an interstitial O2 molecule in amorphous InGaZnO4 of low density (4.75 g/cm³), at a site beside a void where it rests at charge 0 as a triplet O2 molecule, with O bonded to no metal, and O bonded to no metal / HSE06 (remark: a learned potential made the glass; not checked against measurements, and a related check on crystals missed; one site in one model) / (0/-) CTL below the CBM: 0.36 eV